yttrium sulfide (Y5S6) in C2/m, strained +1.12% in shear between [010] and [001] by MS-PBEl => electronic density of states near the Fermi level (within about 0.4 eV) 0.350 states/eV per atom
Ta4AuC2As in P-6m2 by optB86b-vdW (remark: doubtful: it includes the strain energy of another functional's geometry) => ΔH_f -0.55 eV atom⁻¹
Tl2GeClBr5 in I4mm by r²SCAN => V/N 30.0 Å³ per atom
chromium palladium telluride (CrPd5Te) in P4/mmm by HSE06 => max. atomic spin moment m_s 3.817 Bohr magnetons